DFT results

r²SCAN0 gives Bi3SbS4Te2 (Cm) a computed band gap of 1.6 eV.